Simulation summary

Within HSE, fergusonite lanthanum niobate is found to have a CBM effective mass of 1.14 m₀.